With r²SCAN+rVV10, we obtain for SrB2Cl8 (C2/c, monoclinic) a quadrupole coupling size (B) of 0.711 MHz and a highest NQR line (B) of 0.381 MHz.
With DFT (r2SCAN), we obtain for V4ZnGeC2 (P-6m2) a quadrupole coupling size (Ge) of 86.1 MHz, a highest NQR line (Ge) of 14.3 MHz, a field gradient Vzz (C) of 0.11 ×10²¹ V/m² and a field gradient's asymmetry (C) of 0.00.
Calculations on copper nickel gallium sulfide (Cu2NiGaS4) (I-42m, tetragonal) with DFT (r2SCAN) yield a quadrupole coupling size (Ni) of 18.2 MHz, a highest NQR line (Ni) of 9.72 MHz, a field gradient Vzz (Ga) of 0.86 ×10²¹ V/m², a field gradient's asymmetry (Ga) of 0.41, a quadrupole coupling size (Ga) of 3.55 MHz and a highest NQR line (Ga) of 1.83 MHz.
Calculations on potassium dysprosium manganese selenide (KDyMnSe3) (Cmcm, orthorhombic) with r²SCAN+rVV10 yield a quadrupole coupling size (Mn) of 24.7 MHz and a highest NQR line (Mn) of 7.42 MHz.
With DFT (r2SCAN), we obtain for double perovskite Sr2SmSbO6 a quadrupole coupling size (Sb) of 13.5 MHz and a highest NQR line (Sb) of 3.59 MHz.
Calculations on CsUH2Br8 (P-1) with r²SCAN+rVV10 yield a quadrupole coupling size (H) of 0.123 MHz and a highest NQR line (H) of 0.093 MHz.
With DFT (r2SCAN), we obtain for the Sc-Hf-Zn compound ScHf2Zn9 (R-3m, rhombohedral) a quadrupole coupling size (Hf) of 693 MHz and a highest NQR line (Hf) of 149 MHz.
Calculations on Cs2RbTiBr6 (Pmmn) with r²SCAN+U+rVV10 yield a quadrupole coupling size (Rb) of 5.22 MHz, a highest NQR line (Rb) of 2.74 MHz, a field gradient Vzz (Ti) of 8.67 ×10²¹ V/m², a field gradient's asymmetry (Ti) of 0.06, a quadrupole coupling size (Ti) of 51.8 MHz and a highest NQR line (Ti) of 11.1 MHz.